Computed values

Crystal  Symmetry  Theory  Remark  E_f [eV/atom]
cubic MnIrCoAl  F-43m  r2SCAN  -  -0.59
orthorhombic Sn2ZnO3  Pmn21  rVV10  -  -1.32
monoclinic CsZnBr3  C2/m  PBEsol  -  -1.43
rhombohedral SrRhZnIn  R3m  optPBE-vdW  doubtful: it includes the strain energy of another functional's geometry  -0.39